{"formula": "ZnPd2Cu", "sg": "Fm-3m", "case": "+0.8% biaxial strain in the (110) plane", "xc": "CHGNet 0.3.0 (machine-learned potential)", "remark": "without LO-TO splitting", "highest phonon wavenumber at q = 0 (without LO–TO splitting) [1/cm]": 159}
{"formula": "ordered Hg₀.₅Zn₀.₅Se", "sg": "Cm", "case": "at 1 GPa", "xc": "Stillinger-Weber (force field)", "remark": "without LO-TO splitting", "highest phonon wavenumber at q = 0 (without LO–TO splitting) [1/cm]": 323}
{"formula": "ordered In₀.₅Ga₀.₅S", "sg": "P2₁/m", "case": "+0.8% biaxial strain in the (010) plane", "xc": "DFT (PBEsol)", "remark": "without LO-TO splitting", "highest phonon wavenumber at q = 0 (without LO–TO splitting) [1/cm]": 412}
{"formula": "Pd₃NbMg₂", "sg": "P4/mmm", "xc": "optB86b-vdW", "remark": "without LO-TO splitting", "highest phonon wavenumber at q = 0 (without LO–TO splitting) [1/cm]": 291}
{"formula": "ordered MgS₀.₂₅Te₀.₇₅", "sg": "R3m", "xc": "DFT (PBEsol)", "remark": "without LO-TO splitting", "highest phonon wavenumber at q = 0 (without LO–TO splitting) [1/cm]": 358}
{"formula": "Sc₂BaTe₄", "sg": "Cccm", "xc": "PET-OMAD-S (machine-learned potential)", "remark": "without LO-TO splitting", "highest phonon wavenumber at q = 0 (without LO–TO splitting) [1/cm]": 284}
{"formula": "ordered ScAl₀.₅In₀.₅O₃", "sg": "P2₁/c", "xc": "r2SCAN meta-GGA", "remark": "without LO-TO splitting", "highest phonon wavenumber at q = 0 (without LO–TO splitting) [1/cm]": 703}
{"formula": "ordered In₀.₂₅Ga₀.₇₅P₀.₂₅Sb₀.₅As₀.₂₅", "sg": "Pmm2", "case": "-3% uniaxial strain along [001]", "xc": "DFT (PBEsol)", "remark": "without LO-TO splitting", "highest phonon wavenumber at q = 0 (without LO–TO splitting) [1/cm]": 309}